Within HSE06 on r2SCAN geometries, an O atom (bonded to 2 In and 1 Ga; 3.38 Å from the defect) at an O vacancy (charge +2; the missing O was bonded to 3 In and 1 Ga; nearest metals In at 2.4 Å, In at 2.4 Å, In at 2.5 Å, Ga at 2.6 Å and Ga at 2.6 Å) in amorphous In-Ga-Zn oxide (In:Ga:Zn = 2:3:1) (remark: such values missed their lab check; a learned potential made the glass; includes a lasting rearrangement of the glass) is found to have a C_Q (e²qQ/h) of ¹⁷O of 5.79 MHz.
An O atom (bonded to 2 In and 1 Zn; to 2 In and 2 Zn without the defect; 3.10 Å from the defect) at interstitial H (charge +1; as a hydroxyl; nearest metals Zn at 2.5 Å, Zn at 2.5 Å, Zn at 2.6 Å, In at 2.7 Å and In at 3.2 Å) in amorphous In-Ga-Zn-O (In:Ga:Zn = 2:1:3) was studied in HSE06 on r2SCAN geometries (remark: such values missed their lab check; a learned potential made the glass; includes a lasting rearrangement of the glass), where its C_Q (e²qQ/h) of ¹⁷O equals -4.01 MHz.
An O atom (bonded to 2 Ga and 1 Zn; 2.86 Å from the defect) at an O vacancy holding one H (charge +1; as H on metal; the missing O was bonded to 1 Ga and 3 Zn; nearest metals Ga at 1.7 Å, Zn at 2.0 Å, Zn at 2.1 Å, Zn at 2.6 Å and Zn at 3.4 Å) in amorphous In-Ga-Zn-O (In:Ga:Zn = 1:3:6) was studied in r²SCAN (remark: such values missed their lab check; a learned potential made the glass), where its C_Q (e²qQ/h) of ¹⁷O equals 4.21 MHz and its asymmetry parameter of the nuclear quadrupole interaction equals 0.76.
An O atom (bonded to 3 In and 2 Zn; to 3 In and 1 Zn without the defect; 3.93 Å from the defect) at an O vacancy (charge +2; the missing O was bonded to 2 In and 2 Zn; nearest metals Zn at 2.0 Å, In at 2.2 Å, Zn at 2.3 Å, In at 2.4 Å and In at 3.6 Å) in amorphous oxide of In and Zn in the atomic ratio 2:1 was studied in r²SCAN (remark: such values missed their lab check; a learned potential made the glass; includes a lasting rearrangement of the glass), where its C_Q (e²qQ/h) of ¹⁷O equals -1.68 MHz and its asymmetry parameter of the nuclear quadrupole interaction equals 0.86.
Within HSE06 on r2SCAN geometries, an O atom (bonded to 1 Ga and 3 Zn at 1.90 to 2.30 Å) (the higher in coupling of 2 such) in amorphous oxide of Ga and Zn in the atomic ratio 1:2 (no defects, quench #5) (remark: such values missed their lab check; a learned potential made the glass) is found to have a C_Q (e²qQ/h) of ¹⁷O of 5.03 MHz.
Within r²SCAN, an O atom (bonded to 2 In and 1 Ga; to 2 In, 1 Ga and 1 Zn without the defect; 3.99 Å from the defect) at interstitial H (charge -1; as H on metal; nearest metals Ga at 1.7 Å, Zn at 1.8 Å, Ga at 2.8 Å, Ga at 3.0 Å and Ga at 3.1 Å) in amorphous In-Ga-Zn-O (In:Ga:Zn = 1:4:1) (remark: such values missed their lab check; a learned potential made the glass; usually not the lowest form at this charge) is found to have a C_Q (e²qQ/h) of ¹⁷O of 4.73 MHz and an asymmetry parameter of the nuclear quadrupole interaction of 0.64.
Within LAK on r2SCAN geometries, an O atom (bonded to 1 In and 2 Ga; 3.56 Å from the defect) at interstitial H (charge +1; as a hydroxyl; nearest metals In at 2.5 Å, In at 2.6 Å, In at 2.7 Å, In at 2.7 Å and Ga at 3.2 Å) in amorphous In-Ga oxide (In:Ga = 2:1) (remark: such values missed their lab check; a learned potential made the glass) is found to have a C_Q (e²qQ/h) of ¹⁷O of 4.84 MHz.
Within r²SCAN, an O atom (bonded to 1 In and 3 Zn; 3.62 Å from the defect) at an O vacancy holding one H (charge -1; as H on metal; the missing O was bonded to 4 Zn; nearest metals Zn at 1.8 Å, Zn at 1.8 Å, Zn at 2.0 Å, Zn at 2.1 Å and Zn at 2.9 Å) in amorphous oxide of In and Zn in the atomic ratio 1:2 (remark: such values missed their lab check; a learned potential made the glass; it may ionize in a larger cell; metals trap two of the electrons, and in HSE06 such forms are almost never as stable as charge +1) is found to have a C_Q (e²qQ/h) of ¹⁷O of 2.89 MHz and an asymmetry parameter of the nuclear quadrupole interaction of 0.51.
An O atom (bonded to 3 Ga; 2.93 Å from the defect) at an O vacancy holding one H (charge +1; as H on metal; the missing O was bonded to 3 Ga; nearest metals Ga at 1.9 Å, Ga at 2.2 Å, Ga at 2.5 Å, Ga at 3.4 Å and Ga at 3.4 Å) in amorphous oxide of In and Ga in the atomic ratio 1:5 was studied in HSE06 on r2SCAN geometries (remark: such values missed their lab check; a learned potential made the glass; includes a lasting rearrangement of the glass), where its C_Q (e²qQ/h) of ¹⁷O equals 4.62 MHz.
An O atom (bonded to 1 In, 2 Ga and 1 Zn; 3.40 Å from the defect) at an O vacancy holding one H (charge -1; as H on metal; the missing O was bonded to 1 In and 2 Zn; nearest metals Zn at 1.7 Å, Zn at 1.9 Å, In at 2.3 Å, Ga at 3.3 Å and Ga at 3.7 Å) in amorphous In-Ga-Zn-O (In:Ga:Zn = 1:2:1) was studied in HSE06 on r2SCAN geometries (remark: such values missed their lab check; a learned potential made the glass; metals trap two of the electrons, and in HSE06 such forms are almost never as stable as charge +1), where its C_Q (e²qQ/h) of ¹⁷O equals -2.60 MHz.
Within LAK on r2SCAN geometries, an O atom (bonded to 4 In; 2.92 Å from the defect) at an O vacancy with one H 2.5 Å away (charge -1; as H on metal; the missing O was bonded to 4 In; the metals nearest to the vacant site are In at 1.9 Å, In at 2.0 Å, In at 2.0 Å, In at 2.4 Å and In at 3.7 Å) in amorphous In-Ga-Zn-O (In:Ga:Zn = 4:1:1) (remark: such values missed their lab check; a learned potential made the glass; the structure isn't a minimum in HSE06; it may ionize in a larger cell; metals trap two of the electrons, and in HSE06 such forms are almost never as stable as charge +1; includes a lasting rearrangement of the glass) is found to have a C_Q (e²qQ/h) of ¹⁷O of 2.29 MHz.
An O atom (bonded to 1 Ga and 2 Zn; 2.84 Å from the defect) at interstitial H (charge -1; as H on metal; nearest metals Ga at 1.6 Å, Zn at 1.8 Å, Ga at 2.9 Å, Ga at 3.2 Å and In at 3.4 Å) in amorphous In-Ga-Zn oxide (In:Ga:Zn = 3:2:1) was studied in HSE06 on r2SCAN geometries (remark: such values missed their lab check; a learned potential made the glass; usually not the lowest form at this charge), where its C_Q (e²qQ/h) of ¹⁷O equals 5.18 MHz.
An O atom (bonded to 4 In at 2.10 to 2.43 Å) in In2O3 (amorphous) (no defects, quench #5) was studied in HSE06 on r2SCAN geometries (remark: such values missed their lab check; a learned potential made the glass), where its C_Q (e²qQ/h) of ¹⁷O equals -2.96 MHz.
An O atom (bonded to 3 Ga; 3.04 Å from the defect) at an O vacancy with two H 2.7 and 4.2 Å away (charge +2; as one H on metal and a hydroxyl; the missing O was bonded to 3 Ga; the metals nearest to the vacant site are Ga at 2.0 Å, Ga at 2.1 Å, Ga at 2.4 Å, Ga at 2.8 Å and Ga at 3.4 Å) in amorphous oxide of Ga and Zn in the atomic ratio 5:1 was studied in HSE06 on r2SCAN geometries (remark: such values missed their lab check; a learned potential made the glass), where its C_Q (e²qQ/h) of ¹⁷O equals 6.42 MHz.
An O atom (bonded to 2 In and 1 Ga; 3.28 Å from the defect) at an O vacancy (charge +2; the missing O was bonded to 2 In and 2 Zn; nearest metals Zn at 2.4 Å, In at 2.6 Å, Zn at 2.6 Å, In at 2.7 Å and In at 3.3 Å) in amorphous In-Ga-Zn-O (In:Ga:Zn = 5:1:3) was studied in LAK on r2SCAN geometries (remark: such values missed their lab check; a learned potential made the glass; includes a lasting rearrangement of the glass), where its C_Q (e²qQ/h) of ¹⁷O equals 3.63 MHz.
An O atom (bonded to 4 Zn at 1.91 to 2.14 Å) in amorphous oxide of In and Zn in the atomic ratio 1:5 (no defects, quench #4) was studied in HSE06 on r2SCAN geometries (remark: such values missed their lab check; a learned potential made the glass), where its C_Q (e²qQ/h) of ¹⁷O equals -2.22 MHz.
An O atom (bonded to 2 Ga and 1 Zn; 3.82 Å from the defect) at an O vacancy holding two H (charge +2; as one H on metal and a hydroxyl; the missing O was bonded to 2 Ga and 1 Zn; nearest metals Ga at 1.7 Å, Zn at 2.0 Å, Ga at 2.5 Å, Zn at 2.9 Å and Ga at 3.1 Å) in amorphous oxide of Ga and Zn in the atomic ratio 2:1 was studied in HSE06 on r2SCAN geometries (remark: such values missed their lab check; a learned potential made the glass; includes a lasting rearrangement of the glass), where its C_Q (e²qQ/h) of ¹⁷O equals 3.47 MHz.
Within r²SCAN, an O atom (bonded to 2 In and 2 Zn at 2.00 to 2.45 Å) in amorphous oxide of In and Zn in the atomic ratio 1:1 (no defects, quench #7) (remark: such values missed their lab check; a learned potential made the glass) is found to have a C_Q (e²qQ/h) of ¹⁷O of 5.25 MHz and an asymmetry parameter of the nuclear quadrupole interaction of 0.24.
Within r²SCAN, an O atom (bonded to 3 Ga; 2.99 Å from the defect) at an O vacancy holding one H (charge +1; as H on metal; the missing O was bonded to 3 Ga; nearest metals Ga at 1.9 Å, Ga at 2.3 Å, Ga at 2.7 Å, Ga at 2.9 Å and Ga at 2.9 Å) in amorphous oxide of In and Ga in the atomic ratio 1:2 (remark: such values missed their lab check; a learned potential made the glass) is found to have a C_Q (e²qQ/h) of ¹⁷O of 6.55 MHz and an asymmetry parameter of the nuclear quadrupole interaction of 0.24.
An O atom (bonded to 1 In and 3 Zn; 3.65 Å from the defect) at an O vacancy holding one H (charge +1; as H on metal; the missing O was bonded to 2 In and 1 Ga; nearest metals Ga at 1.8 Å, In at 2.5 Å, In at 2.5 Å, Zn at 3.2 Å and In at 3.6 Å) in amorphous In-Ga-Zn-O (In:Ga:Zn = 5:1:6) was studied in HSE06 on r2SCAN geometries (remark: such values missed their lab check; a learned potential made the glass), where its C_Q (e²qQ/h) of ¹⁷O equals 3.20 MHz.
Within HSE06 on r2SCAN geometries, an O atom (bonded to 1 In and 3 Zn; 3.68 Å from the defect) at interstitial H (charge +1; as a hydroxyl; nearest metals Zn at 2.2 Å, Zn at 2.3 Å, Zn at 2.5 Å, Zn at 2.7 Å and Zn at 2.7 Å) in amorphous In-Zn oxide (In:Zn = 1:3) (remark: such values missed their lab check; a learned potential made the glass) is found to have a C_Q (e²qQ/h) of ¹⁷O of 3.46 MHz.
An O atom (bonded to 2 In and 2 Ga at 1.86 to 2.38 Å) in amorphous In-Ga-Zn-O (In:Ga:Zn = 1:3:2) (no defects, quench #8) was studied in HSE06 on r2SCAN geometries (remark: such values missed their lab check; a learned potential made the glass), where its C_Q (e²qQ/h) of ¹⁷O equals 3.80 MHz.
Within LAK on r2SCAN geometries, an O atom (bonded to 2 Ga and 1 Zn; 2.93 Å from the defect) at an O vacancy holding two H (charge +2; as one H on metal and a hydroxyl; the missing O was bonded to 2 Ga and 1 Zn; nearest metals Ga at 1.9 Å, Ga at 1.9 Å, Ga at 3.5 Å, Zn at 3.8 Å and Ga at 3.8 Å) in amorphous oxide of Ga and Zn in the atomic ratio 1:1 (remark: such values missed their lab check; a learned potential made the glass; includes a lasting rearrangement of the glass) is found to have a C_Q (e²qQ/h) of ¹⁷O of 5.28 MHz.
Within LAK on r2SCAN geometries, an O atom (neighbours Ga at 1.91 Å (which has 5 O), Ga at 1.91 Å (5 O), In at 2.20 Å (5 O); 3.59 Å from the defect) at an O vacancy with one H 3.6 Å away (charge -1; as H on metal; the missing O was bonded to 2 In and 1 Ga; the metals nearest to the vacant site are Zn at 1.5 Å, In at 1.9 Å, Zn at 2.1 Å, Zn at 2.6 Å and Ga at 3.0 Å) in a-InGaZnO4 obtained at a quenching rate of 270 K ps⁻¹ (remark: such values missed their lab check; a learned potential made the glass; metals trap two of the electrons, and in HSE06 such forms are almost never as stable as charge +1; includes a lasting rearrangement of the glass) is found to have a C_Q (e²qQ/h) of ¹⁷O of 3.06 MHz and an asymmetry parameter of the nuclear quadrupole interaction of 0.78.